Computed values

According to PBEsol ΔSCF on r2SCAN geometries, Hf on In's site next to interstitial O in InGaZnO4 [P2/m] (Ga and Zn ordered in rows, charge +1, on the In site with 6 O at 2.17 to 2.23 Å and the O site with 1 Ga at 1.94 Å and 3 In at 2.21 to 2.23 Å, atom: Hf with 7 O at 2.07 to 2.35 Å, part of the defect) (remark: such values missed their lab check, which had only other elements; the frozen core may make Hf's shifts 10 to 20% too large) has a Hf 4f core-level binding energy shift relative to substitutional Hf on the Ga site in charge state +1 of 0.18 eV.